Simulation summary

Within DFT (LDA), perovskite BaTiO₃:Ca (2 Ca_Ba per 8 f.u.) (1 SQS cell, unstressed, sp. gr. P4mm, apc ≤ bpc ≤ cpc) (remark: not checked against measurements) is found to have a cell length a of 3.893 Å, a b-axis lattice constant of 3.893 Å, a c lattice parameter of 3.971 Å and a volume per f.u. of 60.19 Å3.
Within DFT-HSE06, polar orthorhombic (Pca21) HfO₂ with Cr on 12.5% of the cation sites and compensating vacancies on 3.12% of the O sites (unstressed, disorder represented by a single Hf₂₈Cr₄O₆₂ quasirandom cell) (remark: not checked against measurements) is found to have an a-axis lattice parameter of 5.220 Å, a b lattice parameter of 5.006 Å and a c-axis lattice constant of 5.059 Å.